Calculated properties

strontium hafnium bismuth antimonide SrHfBi2Sb4 (P4/mmm), +1% biaxial strain in the (001) plane / PET-MAD-S 1.6 (machine-learned potential) / atomic volume 28.4 Å³/atom
gallium aluminum oxide GaAlO3 (Cm), -4.5% biaxial strain in the (001) plane / PBEsol / atomic volume 9.4 Å³/atom